SrLaAuTe2S [Cmcm], (011) surface, ending in Au (out of AuTe) over Te (out of AuTe) and S, from the bulk band edges by HSE06 hybrid DFT → VBM depth below vacuum 5.53 eV
La3InO6 [Cmc21], (100) surface, ending in half a plane of O over La, half a plane of O and LaInO2, from the bulk band edges by r2SCAN meta-GGA → VBM depth below vacuum 5.70 eV
YPO4 [P21/c], (001) surface, ending in half a plane of O over Y, from the bulk band edges by HSE06 hybrid DFT → VBM depth below vacuum 8.76 eV
triclinic C₁₈H₃₀CdN₄O₆S₂ [P1̄], (110) face, H (out of C₃H) termination above H, H (out of CNH), C (out of CH), H, half a plane of H, H (out of CH), CN (out of CNH), CH, 2 H, OH₃, 3 C (out of C₃H) and C, from the bulk band edges by HSE06 hybrid DFT → VBM depth below vacuum 5.78 eV
cubic K₂MnF₆ (potassium hexafluoromanganate(IV)) [Fm3̄m], (111) face, K termination above 3 F, from the bulk band edges by HSE06 hybrid DFT → VBM depth below vacuum 9.55 eV
trigonal MgHgSe₂ [P3m1], (101̄0) face, MgSe termination above HgSe, from the bulk band edges by HSE06 hybrid DFT → VBM depth below vacuum 5.98 eV
rhombohedral CdAlBiTe [R3m], (112̄0) face, CdAlBiTe termination above CdAlBiTe, from the bulk band edges by r2SCAN+rVV10 → VBM depth below vacuum 4.83 eV
half-Heusler ScNiBi, (100) face, Ni termination above ScBi, from the bulk band edges by r2SCAN meta-GGA → VBM depth below vacuum 3.67 eV
rhombohedral NaGdSe₂ [R3̄m], (101̄4) face, NaGdSe₂ termination above NaGdSe₂, from the bulk band edges by r2SCAN+rVV10 → VBM depth below vacuum 5.32 eV
Ag2InGaS4 [I-4], (110) surface, ending in S over AgIn, from the bulk band edges by r2SCAN meta-GGA → VBM depth below vacuum 5.97 eV
rhombohedral InGeTe₃ [R3̄], (101̄4) face, Te termination above InTe and Ge, from the bulk band edges by HSE06 hybrid DFT → VBM depth below vacuum 5.67 eV
triclinic NaTbP₂S₆ [P1̄], (101) face, 2 S termination above S, from the bulk band edges by HSE06 hybrid DFT (remark: 4f levels left out) → VBM depth below vacuum 6.65 eV
monoclinic Bi₃SbTe₆ [P2₁/m], (102̄) face, Te termination above Te and SbTe₂, from the bulk band edges by HSE06 hybrid DFT → VBM depth below vacuum 5.26 eV
LaCO [C2/m], (11-1) surface, ending in O over C, from the bulk band edges by HSE06 hybrid DFT → VBM depth below vacuum 6.31 eV
cubic Sr₂FeNbO₆ (strontium iron niobate) [Fm3̄m], (111) face, half a plane of Fe termination above SrO₃, from the bulk band edges by HSE06 hybrid DFT → VBM depth below vacuum 5.18 eV
Pb(AsF6)F [P-1], (011) surface, ending in PbF over F, from the bulk band edges by r2SCAN+rVV10 → VBM depth below vacuum 8.34 eV
steedeite (NaMn₂H₂Si₃BO₁₁), (011̄) face, O termination above H (out of HO), O, H, O (out of HO) and SiO, from the bulk band edges by HSE06 hybrid DFT → VBM depth below vacuum 7.38 eV
α-MnMoO4-type chromium vanadate, (010) face, 2 O (out of 6 O) termination above Cr, half a plane of V, 4 O (out of 6 O) and Cr₂V₂O₄, from the bulk band edges by r2SCAN+U → VBM depth below vacuum 6.77 eV
monoclinic Cu₂CdSnTe₃Se [Cm], (001) face, half a plane of Cu termination above TeSe, from the bulk band edges by r2SCAN+rVV10 → VBM depth below vacuum 4.84 eV
orthorhombic MgCd₂S₃ [Cmc2₁], (310) face, MgCd₂S₃ termination above MgCd₂S₃, from the bulk band edges by HSE06 hybrid DFT → VBM depth below vacuum 6.97 eV
AgMg2GaTe4 [I-42m], (001) surface, ending in half a plane of Mg over 2 Te, from the bulk band edges by HSE06 hybrid DFT → VBM depth below vacuum 6.65 eV
GdCu2O4 [C2/c], (11-1) surface, ending in O over O and 3 Cu, from the bulk band edges by r2SCAN meta-GGA → VBM depth below vacuum 6.81 eV
orthorhombic Sc₃WO₇ [C222₁], (011) face, 0.5 O (out of 3 O) termination above 3 O and 2 O, from the bulk band edges by r2SCAN+U → VBM depth below vacuum 5.63 eV
stibioclaudetite (SbAsO₃) [P2₁/c], (010) face, AsO termination above SbO, from the bulk band edges by HSE06 hybrid DFT → VBM depth below vacuum 6.29 eV
trigonal CaBPO₅ (calcium borophosphate) [P3₁21], (101̄0) face, O (out of CaO) termination above O, P, Ca (out of CaO) and O, from the bulk band edges by r2SCAN meta-GGA → VBM depth below vacuum 7.27 eV
CdZnTeSe [Cc], (20-1) surface, ending in ZnTe over CdSe, from the bulk band edges by HSE06 hybrid DFT → VBM depth below vacuum 5.87 eV
tetragonal CuGa₃P₂Se₂ [P4̄m2], (001) face, half a plane of Cu termination above Se, from the bulk band edges by r2SCAN meta-GGA → VBM depth below vacuum 4.69 eV
monoclinic TeOF₂ [P2₁], (100) face, half a plane of F termination above Te, from the bulk band edges by HSE06 hybrid DFT → VBM depth below vacuum 8.51 eV
hexagonal KZnSb [P6₃/mmc], (112̄4) face, KZnSb termination above KZnSb, from the bulk band edges by HSE06 hybrid DFT → VBM depth below vacuum 3.99 eV
cotunnite (lead chloride) [Pnma], (100) face, Cl termination above Cl and Pb, from the bulk band edges by HSE06 hybrid DFT → VBM depth below vacuum 8.11 eV
rhombohedral VSiF₆ [R3̄], (011̄2) face, F termination above 2 F, from the bulk band edges by r2SCAN+U → VBM depth below vacuum 5.79 eV
hexagonal Sc₂O₂S (scandium oxysulfide) [P6₃/mmc], (0001) face, O termination above Sc, from the bulk band edges by HSE06 hybrid DFT → VBM depth below vacuum 5.90 eV